Crystal  Symmetry  Functional  Modulus of rigidity (G) [GPa]  Tensile modulus [GPa]  Poisson's ratio ν  Calculated density [g/cc]  Bulk modulus B [GPa]  Ranganathan–Ostoja-Starzewski anisotropy index
cubic Mn-Ir-Pd compound MnIrPd6  Fm-3m, #225  DFT-r2SCAN  70.4  189  0.34  12.5  196  1.4